First-principles data

Compound  Space group  Theory  Remark  Enthalpy of mixing ΔH_mix from the Fm-3m end members CdF2 and CdH2 [meV/atom]
Cd2HF3  Pn-3m, cubic  PBEsol  doubtful: it includes the strain energy of another functional's geometry  1.420